DFT results

At the DFT-r2SCAN level, GaAl6Sb7 (space group R3m) shows a bulk modulus of 55 GPa.

According to r²SCAN+U, Sr3LaAgMn2O9 (space group I4mm) has a bulk modulus of 135 GPa.

At the r²SCAN+rVV10 level, As2SeS2 (space group Pmn21) shows a bulk modulus of 19 GPa.

According to DFT-r2SCAN, LuScPt2Sb2 (space group P-4m2) has a bulk modulus of 119 GPa.